Computed values

Task: estimate the DFT-r2SCAN result for La6Rh3Sn in P21/m.
Answer: d_NN(La–Rh) 2.78 Å and d_NN(La–Sn) 3.30 Å

Q: What does r2SCAN+rVV10 give for CsLiGaI3 in P21/m?
A: The d_NN(Li–I) is 2.71 Å, the d_NN(Ga–I) is 3.09 Å and the d_NN(Cs–I) is 3.79 Å.

Q: What does DFT-r2SCAN give for ScMg2Au in F-43m?
A: The d_NN(Mg–Au) is 2.92 Å, the distance between nearest magnesium atoms is 2.92 Å and the d_NN(Sc–Mg) is 2.92 Å.

Task: estimate the r2SCAN+U result for Cs3UCl6 in P21/c.
Answer: d_NN(U–Cl) 2.77 Å and d_NN(Cs–Cl) 3.39 Å

Q: What does DFT-r2SCAN give for Ba2PtAu3In4 in P-4m2?
A: The d_NN(Au–In) is 2.74 Å, the d_NN(Pt–In) is 2.74 Å and the d_NN(Ba–Pt) is 3.58 Å.

Q: What does DFT-r2SCAN give for Ti3Ni12Zn in P4/mmm?
A: The d_NN(Ti–Ni) is 2.49 Å, the distance between nearest nickel atoms is 2.50 Å and the d_NN(Ni–Zn) is 2.50 Å.

Task: estimate the DFT-r2SCAN result for Y8P4S3 in C2/m.
Answer: d_NN(Y–P) 2.74 Å and d_NN(Y–S) 2.79 Å

Task: estimate the r2SCAN+rVV10 result for YHBrCl in R3m.
Answer: d_NN(Y–H) 2.18 Å, d_NN(Y–Cl) 2.78 Å and d_NN(H–Br) 2.90 Å

Q: What does r2SCAN+rVV10 give for LaCeI5 in P21/m?
A: The d_NN(La–I) is 3.20 Å and the d_NN(Ce–I) is 3.26 Å.

Task: estimate the r2SCAN+rVV10 result for C2H4LiNaO5 in P-1.
Answer: d_NN(H–O) 0.97 Å, d_NN(H–C) 1.10 Å, d_NN(C–O) 1.24 Å, d_NN(Li–O) 1.89 Å and d_NN(Na–O) 2.32 Å

Q: What does r2SCAN+U+rVV10 give for RbTlFe2I8 in C2/m?
A: The d_NN(Fe–I) is 2.54 Å, the d_NN(Tl–I) is 3.50 Å and the d_NN(Rb–I) is 3.63 Å.

Q: What does DFT-r2SCAN give for Ca4N2Te in Cmcm?
A: The d_NN(Ca–N) is 2.38 Å and the d_NN(Ca–Te) is 3.03 Å.